Simulation summary

When a (110)-oriented RuIr surface (I4₁/amd) (6.7 Å film) is calculated with DFT-r2SCAN, the density of states within about 0.2 eV of the Fermi level is 1.333 states/eV per atom.
When a (110)-oriented film of MgTiZn₂ (about 9 Å thick, with Al for the outermost Mg) is calculated with DFT-HSE06, the density of states within about 0.2 eV of the Fermi level is 0.406 states/eV per atom.
When a (110)-oriented Sr₃Zn₂Sn₄ surface (C2/m) (8.7 Å film) is calculated with BEEF-vdW, the density of states within about 0.2 eV of the Fermi level is 0.492 states/eV per atom.
When a (100)-oriented film of Cu₅Zn₂Al (about 7 Å thick ({110} on the underlying tetragonal axes)) is calculated with HISS (remark: doubtful), the density of states within about 0.2 eV of the Fermi level is 0.300 states/eV per atom.
When a (010)-oriented USi surface (Pnma) (5.2 Å film) is calculated with PBEsol+SOC, the density of states within about 0.2 eV of the Fermi level is 2.381 states/eV per atom, the largest spin moment on one atom is 1.329 μB and the largest orbital moment on one atom, in size is 1.034 μB.
When a (110)-oriented Zr₂InAl surface (Pmmm) (7.5 Å film) is calculated with SG4, the density of states within about 0.2 eV of the Fermi level is 0.999 states/eV per atom.
When a (10-10)-oriented La₃CoAl₃Sn₂ surface (P-62m) (19.2 Å film) is calculated with DFT-PBEsol, the density of states within about 0.2 eV of the Fermi level is 0.633 states/eV per atom.
We ran DFT-r2SCAN on a two-dimensional (2D) nanosheet of TaWMoSe₆ (Cm) (2 layers) and found that its density of states within about 0.2 eV of the Fermi level is 0.404 states/eV per atom.